Calculated properties

compound & system & method & remark & transition level above valence band of orthorhombic Hf0.5Zr0.5O2 (+1/0) [eV] \\
\hline
single oxygen vacancy near the interface between (100)-oriented orthorhombic Hf0.5Zr0.5O2 and the amorphous SiO2 beneath it & 1.9 Å into the amorphous SiO2 from interface 1, at a site bonded to 2 Si & HISS & one site in one model; a metastable level in HSE06; the same calculation in HSE06 missed its lab check & 1.84 \\